Computed values

Compound; System; Theory; d_min(Ta-Al) [Å]; Q_Bader of solute Ta [e]; Grain boundary expansion relative to the clean boundary, measured along the boundary normal [Å]
substitutional Ta on the Sc sublattice at the Σ3 (112)[1-10] symmetric tilt boundary in L12 Al3Sc; number of solute atoms per unit GB area = 1.22 nm⁻²; r2SCAN meta-GGA; 2.72; -1.13; -0.06